Calculated properties

- Bi2Zn5Si4F36 in P-3, trigonal, (0001) facet: DD-RSH-CAM, with the vacuum from r2SCAN+rVV10 DD-RSH-CAM ionization potential 14.80 eV, EA (DD-RSH-CAM) 5.97 eV